Calculated properties

Q: What does HSE06 + Boltzmann transport with a constant mean free path give for B4C4Nb7 [Immm, orthorhombic] (crystal structure from r²SCAN, cell edges a, b, c in order of increasing length) (remark: the same calculation in r2SCAN missed its lab check; so anisotropic that a polycrystal's value can lie far from the mean)?
A: The low-field ordinary Hall constant at 295 K for a field applied along the a direction (positive if hole-like) is -6.97 ×10⁻¹⁰ m³/C, the ordinary R_H at 295 K (H ∥ b, low-field limit, negative if electron-like) is -6.69 ×10⁻¹⁰ m³/C, the ordinary Hall resistivity per unit field ρ_H/B at 295 K for weak B along c (negative for electron-like conduction) is -2.48 ×10⁻¹⁰ m³/C and the ordinary Hall coefficient R_0 in the weak-field limit at 295 K, averaged over directions (negative for electron-like carriers) is -5.38 ×10⁻¹⁰ m³/C.